C2H4(ads) → 2 CH2(ads) on Pt(111) | harmonic transition-state theory on rev-vdW-DF2 (remark: this method missed its lab check on barriers) | log10 of the forward rate constant in s⁻¹ (200 °C) -7.2 | log10 of the forward rate constant in s⁻¹ (300 °C) -3.6 | log10 of the forward rate constant in s⁻¹ (400 °C) -1.1 | log10 of the backward rate constant in s⁻¹ (300 °C, per site at unit coverages) 1.1 | log10 of the reaction probability per collision from the gas (300 °C) -7.9